In experiments on Ta5Si3 (I4/mcm), the formation enthalpy is -335 kJ/mol (298 K). With r²SCAN, we obtain for alpha-pentatantalum trisilicide a formation energy per atom of -0.62 eV/atom.

With r²SCAN+rVV10, we obtain for CdP2(110) grown on CuGaS2(101) an interface separation energy of 1.08 J/m^2, a minimum interfacial distance of 2.27 Å and a dipole-induced potential shift at the interface of -0.512 eV.